Simulation summary

- low-cristobalite SiO2(101) carrying 4.9 single silanol (≡Si–OH) sites per nm², etch step (*CH2)2(*O)SiF + HF(g) + NH3(g) → (*CH2)2SiF2 + *OH + NH3(g) (HF breaking the Si-O back bond, with NH3 as the proton's relay; CH2 in place of two of the site's O neighbours), A_cell = 1.63 nm²: HSE06-D3(BJ)//r2SCAN+rVV10 with a ωB97M-V cluster correction (remark: r2SCAN+rVV10 missed its lab check on barriers) E_act (adsorbed reactants → TS) 1.57 eV, transition-state energy relative to the separated reactants 0.17 eV, E(TS) − E(adsorbed products) 0.57 eV
- Si(001)-(2×1):H surface, apart from the reacting sites, reaction I* + H* → HI(g) (recombinative desorption) at the two atoms of one dimer (Si-I and Ge-H), in-plane supercell area 2.36 nm²: HSE06-D3(BJ)//r2SCAN+rVV10 (remark: r2SCAN+rVV10 missed its lab check on barriers; a lower path may exist; no saddle was found) activation barrier 2.89 eV
- H-terminated Ge(111) (one H per surface Ge atom), etch step (*Ge)SiCl3 + HCl(g) → *GeH + SiCl4(g) (HCl breaking the last Si-Ge back bond), A_cell = 1.25 nm²: HSE06-D3(BJ)//r2SCAN+rVV10 with a ωB97M-V cluster correction (remark: r2SCAN+rVV10 missed its lab check on barriers) E_act (adsorbed reactants → TS) 2.27 eV, transition-state energy relative to the separated reactants 2.06 eV, E(TS) − E(adsorbed products) 2.61 eV, overall energy barrier (largest increase from any state to a subsequent one, including desorption) 2.27 eV
- hydrogen-passivated Si(100)-2×1 surface with one hydrogen atom on each dimer atom, etch step Br2(g) → Br (on a further Si and a further Si) + Br (on a further Si), with the surface's Si-Si parted (the first reaction of Br2 near the Si-Si back bond of (*Si)2SiBr2; once the site has reacted with 1 HBr), A_cell = 1.18 nm²: r2SCAN+rVV10 (remark: this method missed its lab check on barriers; a lower path may exist; another bond may react more easily) E_act (adsorbed reactants → TS) 0.45 eV, transition-state energy relative to the separated reactants 0.07 eV, E_a (reverse) 0.67 eV, effective activation energy E_a,eff (greatest rise from any state to any later state) 0.45 eV
- β-phase Si3N4 (0001) surface functionalized with OH at 6.0 groups/nm² and NH at 6.0 groups/nm², etch step (*N)2(*NH)SiF + HF(g) → (*N)2SiF2···*NH2 (HF adding across the Si-N back bond (to *NH)), A_cell = 1.50 nm²: RPBE//r2SCAN+rVV10 (remark: r2SCAN+rVV10 missed its lab check on barriers; the surface is metastable, as it has a lower form) E_act (adsorbed reactants → TS) 1.57 eV